Simulation summary

At the DFT (PBEsol) level, Bi$_2$InOSc [No. 123] (remark: without LO-TO splitting) shows a highest-frequency Γ mode without LO–TO splitting of 501 1/cm.
At the DFT (PBEsol) level, HgMg$_3$S$_2$Te$_2$ [No. 156] (remark: without LO-TO splitting) shows a highest-frequency Γ mode without LO–TO splitting of 357 1/cm.
At the SevenNet-0 (machine-learned potential) level, BaBiO$_6$Pd [No. 149] (remark: without LO-TO splitting) shows a highest-frequency Γ mode without LO–TO splitting of 568 1/cm.
According to DFT (PBEsol), CdNi$_6$V [No. 123] (remark: without LO-TO splitting) has a highest-frequency Γ mode without LO–TO splitting of 293 1/cm.
At the HSE06 hybrid DFT level, Zn5OSe4 [I-4m2] (remark: without LO-TO splitting) shows a highest-frequency Γ mode without LO–TO splitting of 368 1/cm.
At the r2SCAN meta-GGA level, AlCo$_7$ [No. 225] (uniaxially strained by -1.5% along [001]) (remark: without LO-TO splitting) shows a highest-frequency Γ mode without LO–TO splitting of 381 1/cm.
According to MACE-MPA-0 (machine-learned potential), C54 Al$_2$Ru (+1% equibiaxial strain in (100)) (remark: without LO-TO splitting) has a highest-frequency Γ mode without LO–TO splitting of 364 1/cm.
According to PET-OMat-S+D3(BJ) (machine-learned potential), LaLi$_2$NaP$_2$ [No. 164] (remark: without LO-TO splitting) has a highest-frequency Γ mode without LO–TO splitting of 414 1/cm.
According to PET-OMAD-S (machine-learned potential), C$_6$Hf$_2$Ta$_3$V [No. 156] (remark: without LO-TO splitting) has a highest-frequency Γ mode without LO–TO splitting of 706 1/cm.
According to HSE06 hybrid DFT, Ba$_2$BiO$_6$Sc [No. 148] (remark: doubtful; without LO-TO splitting) has a highest-frequency Γ mode without LO–TO splitting of 733 1/cm.
According to r2SCAN meta-GGA, AlB2-type titanium diboride (-1.2% equibiaxial strain in (10-10)) (remark: without LO-TO splitting) has a highest-frequency Γ mode without LO–TO splitting of 924 1/cm.
According to HISS+SOC, BaCd$_2$O$_5$Sr$_2$ [No. 12] (remark: without LO-TO splitting) has a highest-frequency Γ mode without LO–TO splitting of 456 1/cm.
At the r2SCAN meta-GGA level, Cu$_4$LiZr [No. 216] (+4.5% [110]/[001] shear strain) (remark: without LO-TO splitting) shows a highest-frequency Γ mode without LO–TO splitting of 374 1/cm.
According to DFT (PBEsol), CdS$_2$SeZn$_2$ [No. 160] (remark: without LO-TO splitting) has a highest-frequency Γ mode without LO–TO splitting of 319 1/cm.
At the DFT (PBEsol) level, Ga$_4$S$_4$SeTe [No. 44] (constrained to the Al$_4$S$_4$TeSe lattice) (remark: without LO-TO splitting) shows a highest-frequency Γ mode without LO–TO splitting of 385 1/cm.
According to r2SCAN meta-GGA, CsLaSeTe [R3m] (remark: without LO-TO splitting) has a highest-frequency Γ mode without LO–TO splitting of 151 1/cm.